formula	symmetry	system	theory	remark	density of states within about 0.4 eV of the Fermi level [states/eV per atom]
HfNbN$_{2}$	No. 57	neutral antisite Hf on the Nb sublattice (Hf$_{Nb}$), periodic cell with 32 atoms	r2SCAN+SOC	-	0.299
Co$_{3}$Pd$_{2}$CuSe$_{8}$	No. 160	substitutional Pt impurity at the Pd site (Pt$_{Pd}$) (4-fold site), 1/4 substitution	vdW-DF-cx	-	0.533
Ti$_{5}$TaSb$_{2}$	No. 115	neutral antisite Ti on the Sb sublattice (Ti$_{Sb}$), periodic cell with 32 atoms	DFT-PBEsol	-	1.340
Ti$_{3}$Al$_{3}$Si$_{2}$C$_{4}$	No. 164	neutral antisite Al on the Ti sublattice (Al$_{Ti}$) (6-fold site), periodic cell with 48 atoms	revTPSS	doubtful: the cells may differ in a second way, such as a distortion that only some of them made, so their differences needn't come from the stated change	0.258